Simulation summary

compound & system & functional & remark & difference in gas-referenced transition-state energy between the covered and clean surfaces (covered − clean) [eV] \\
\hline
the reaction H2* + Cl* → HCl* + H* on Ru(0001) precovered with 6.9 Cl per nm² & 1.02 nm² cell & rev-vdW-DF2 & this method missed its lab check on clean surfaces' barriers; it binds differently on the clean surface; the clean surface's value is doubtful & 1.14 \\